* amorphous In-Ga oxide (In:Ga = 3:1), Ga atom (bonded to 4 O; 3.91 Å from the defect) at an O vacancy (charge 0; the missing O was bonded to 4 In; nearest metals In at 1.8 Å, In at 2.2 Å, In at 2.3 Å, In at 2.4 Å and Ga at 3.6 Å): DFT (r2SCAN) (remark: not checked against measurements; a learned potential made the glass; with the core hole its sign may differ) initial-state Ga 1s core-level binding energy shift relative to the Ga average in the defect-free film -0.14 eV, initial-state Ga 1s core-level binding energy shift relative to the same atom in the defect-free structure -0.06 eV
* an isolated pair of neutral Xe and Hg atoms, lowest electronic state found, head-on collision, by centre-of-mass energy: scalar-relativistic PBE0 (remark: not checked against measurements) minimum interatomic separation R_min in a collision at 1 eV 2.722 Å, minimum interatomic separation R_min in a collision at 3 eV 2.346 Å, minimum interatomic separation R_min in a collision at 10 eV 1.953 Å, minimum interatomic separation R_min in a collision at 30 eV 1.629 Å, minimum interatomic separation R_min in a collision at 100 eV 1.309 Å, minimum interatomic separation R_min in a collision at 300 eV 1.048 Å
* gas-phase reaction [NbMe5]2 → 2 NbMe5: CCSD(T)//PBE0-D3(BJ) (remark: not checked against measurements; the dimer is a loose pair) enthalpy change of dissociation at 298 K 15.1 kJ mol⁻¹
* ZnO (zinc oxide), N_{O}-V_{O} associate, lowest formation energy configuration for each q: DFT (r2SCAN) (remark: not checked against measurements) lowest principal elastic dipole moment at charge -1 and EF = Ev (positive sign: defect expands the lattice) -8.8 eV, elastic dipole tensor, middle principal component, q = -1, EF at VBM, positive if the defect expands the lattice -8.3 eV, largest eigenvalue of the defect force-dipole tensor at charge -1, with the Fermi level at the valence band edge (positive when the defect expands the lattice) -6.7 eV